DD-PBE0 run on V_O defect in amorphous In-La oxide, In/La = 5/1, sample size 12 (sites that can act as electron traps), Fermi level at EC (remark: a learned potential made the glass; not checked against measurements) finished: sites stable in the 0 charge state, as a share of all sites = 58 %, sites stable in the +2 charge state, as a share of all sites = 42 %
HISS run on O-site vacancy in amorphous quaternary In–Si–Zn–O, In:Si:Zn = 3:1:2, sample size 23 (sites that can act as electron traps), Fermi level at EC (remark: a learned potential made the glass; not checked against measurements) finished: sites stable in the 0 charge state, as a share of all sites = 57 %, sites stable in the +2 charge state, as a share of all sites = 43 %